DFT results

## a-InGaZnO$_{4}$, In atom (bonded to 4 O and 1 H; to 5 O without the defect; 2.00 Å from the defect) at an O vacancy holding one H (charge +1; as H on metal; the missing O was bonded to 3 In and 1 Zn; nearest metals Zn at 1.8 Å, In at 2.1 Å, In at 2.4 Å, In at 2.5 Å and Ga at 3.6 Å)
HSE06 on r2SCAN geometries results
remark: such values missed their lab check, which had only other elements; a learned potential made the glass; the sign means little, as η is near 1
nuclear quadrupole interaction constant C_Q(¹¹⁵In): -267 MHz